β-Si3N4(10-10) with 4.5 NH2 and 4.5 NH per nm², after replacing 4.5 NH2 per nm² by Cl, reaction NH2(surface) + 1/2 Cl2(g) → Cl(surface) + 1/2 N2(g) + H2(g), 1.32 nm² cell by HSE06//r²SCAN+rVV10 (remark: not checked against measurements) → mean reaction energy (from zero up to this coverage) -0.05 eV